Calculated properties

The reaction Ti(OiPr)4 → Ti(OiPr)3* + OiPr* (dissociative adsorption) on bare m-ZrO2(-111) (A_cell = 1.33 nm²) was studied in r2SCAN+rVV10 (remark: the saddle covers only a later part of the step), where its Ti-O distance at the transition state (a bond that the reaction forms) equals 2.68 Å, its O-Zr distance at the transition state (a bond that the reaction forms) equals 2.08 Å and its Ti-O distance at the transition state (a bond that the reaction breaks) equals 2.58 Å.